First-principles data

## YNiSi3 [No. 65]
r2SCAN meta-GGA results
superconducting critical temperature T_c at μ* = 0.10: 2.2 K
superconducting critical temperature T_c at μ* = 0.16: 0.62 K

## PtSnSi [R-3m]
r2SCAN meta-GGA results
superconducting critical temperature T_c at μ* = 0.10: 3.3 K
superconducting critical temperature T_c at μ* = 0.16: 1.7 K

## CaMgAu5 [No. 119]
PBEsol with spin–orbit coupling results
superconducting critical temperature T_c at μ* = 0.10: 0.00 K
superconducting critical temperature T_c at μ* = 0.16: 0.00 K

## Nb3B4 [No. 71]
r2SCAN meta-GGA results
superconducting critical temperature T_c at μ* = 0.10: 0.66 K
superconducting critical temperature T_c at μ* = 0.16: 0.00 K

## HfNi2Si2 [I4/mmm]
r2SCAN meta-GGA results
superconducting critical temperature T_c at μ* = 0.10: 0.10 K
superconducting critical temperature T_c at μ* = 0.16: 0.00 K

## AlB2-type TaB2 [P6/mmm]
PBEsol with spin–orbit coupling results
superconducting critical temperature T_c at μ* = 0.10: 14 K
superconducting critical temperature T_c at μ* = 0.16: 9.0 K

## Zr6CoAs2 [No. 189]
r2SCAN meta-GGA results
superconducting critical temperature T_c at μ* = 0.10: 2.5 K
superconducting critical temperature T_c at μ* = 0.16: 0.82 K

## Pd3Se4 [No. 227]
r2SCAN meta-GGA results
superconducting critical temperature T_c at μ* = 0.10: 0.46 K
superconducting critical temperature T_c at μ* = 0.16: 0.00 K

## Zr3As [No. 86]
GGA-PBEsol results
superconducting critical temperature T_c at μ* = 0.10: 1.7 K
superconducting critical temperature T_c at μ* = 0.16: 0.44 K

## CaIr2Si2 [No. 139]
r2SCAN meta-GGA results
superconducting critical temperature T_c at μ* = 0.10: 0.00 K
superconducting critical temperature T_c at μ* = 0.16: 0.00 K

## hexagonal osmium diboride
r2SCAN meta-GGA results
superconducting critical temperature T_c at μ* = 0.10: 6.6 K
superconducting critical temperature T_c at μ* = 0.16: 3.3 K

## Mg4Rh7As6 [Im-3m]
r2SCAN meta-GGA results
superconducting critical temperature T_c at μ* = 0.10: 0.22 K
superconducting critical temperature T_c at μ* = 0.16: 0.00 K

## Hf2Pd [I4/mmm]
r2SCAN meta-GGA results
superconducting critical temperature T_c at μ* = 0.10: 0.24 K
superconducting critical temperature T_c at μ* = 0.16: 0.00 K

## A7 P [R-3m]
r2SCAN meta-GGA results
superconducting critical temperature T_c at μ* = 0.10: 1.8 K
superconducting critical temperature T_c at μ* = 0.16: 0.39 K

## TaGe [P213]
r2SCAN meta-GGA results
superconducting critical temperature T_c at μ* = 0.10: 0.20 K
superconducting critical temperature T_c at μ* = 0.16: 0.00 K

## Cu6Zn [No. 148]
r2SCAN meta-GGA results
superconducting critical temperature T_c at μ* = 0.10: 0.00 K
superconducting critical temperature T_c at μ* = 0.16: 0.00 K

## AuCu3-type YIn3 [No. 221]
r2SCAN meta-GGA results
superconducting critical temperature T_c at μ* = 0.10: 1.6 K
superconducting critical temperature T_c at μ* = 0.16: 0.51 K

## SrPt3Al2 [No. 191]
PBEsol with spin–orbit coupling results
superconducting critical temperature T_c at μ* = 0.10: 0.00 K
superconducting critical temperature T_c at μ* = 0.16: 0.00 K

## LaAgGa2Al4 [No. 123]
r2SCAN meta-GGA results
superconducting critical temperature T_c at μ* = 0.10: 0.41 K
superconducting critical temperature T_c at μ* = 0.16: 0.00 K

## CsGa7 [No. 166]
r2SCAN meta-GGA results
superconducting critical temperature T_c at μ* = 0.10: 2.2 K
superconducting critical temperature T_c at μ* = 0.16: 0.90 K

## hafnium silicon selenide (HfSiSe) [No. 129]
PBEsol with spin–orbit coupling results
superconducting critical temperature T_c at μ* = 0.10: 0.00 K
superconducting critical temperature T_c at μ* = 0.16: 0.00 K

## RhGa4Al [No. 140]
r2SCAN meta-GGA results
superconducting critical temperature T_c at μ* = 0.10: 7.8 K
superconducting critical temperature T_c at μ* = 0.16: 4.7 K

## Ca3Ir4Ge4 [I-43m]
r2SCAN meta-GGA results
superconducting critical temperature T_c at μ* = 0.10: 6.6 K
superconducting critical temperature T_c at μ* = 0.16: 3.7 K

## IrIn2 [No. 70]
PBEsol with spin–orbit coupling results
superconducting critical temperature T_c at μ* = 0.10: 3.0 K
superconducting critical temperature T_c at μ* = 0.16: 1.4 K

## LaRhGe2 [No. 63]
r2SCAN meta-GGA results
superconducting critical temperature T_c at μ* = 0.10: 2.7 K
superconducting critical temperature T_c at μ* = 0.16: 1.1 K

## Lu3NiGa5 [No. 189]
r2SCAN meta-GGA results
superconducting critical temperature T_c at μ* = 0.10: 0.00 K
superconducting critical temperature T_c at μ* = 0.16: 0.00 K

## L12 ZrPt3
r2SCAN meta-GGA results
superconducting critical temperature T_c at μ* = 0.10: 0.00 K
superconducting critical temperature T_c at μ* = 0.16: 0.00 K

## YZnSn [No. 194]
PBEsol with spin–orbit coupling results
superconducting critical temperature T_c at μ* = 0.10: 0.00 K
superconducting critical temperature T_c at μ* = 0.16: 0.00 K

## Y6Mg5In [No. 65]
r2SCAN meta-GGA results
superconducting critical temperature T_c at μ* = 0.10: 0.28 K
superconducting critical temperature T_c at μ* = 0.16: 0.00 K

## Ca2SnGe2 [No. 127]
PBEsol with spin–orbit coupling results
superconducting critical temperature T_c at μ* = 0.10: 1.4 K
superconducting critical temperature T_c at μ* = 0.16: 0.38 K

## TaW7 [No. 229]
r2SCAN meta-GGA results
superconducting critical temperature T_c at μ* = 0.10: 0.00 K
superconducting critical temperature T_c at μ* = 0.16: 0.00 K

## Ta4Nb4Ru [No. 139]
PBEsol with spin–orbit coupling results
superconducting critical temperature T_c at μ* = 0.10: 4.2 K
superconducting critical temperature T_c at μ* = 0.16: 1.8 K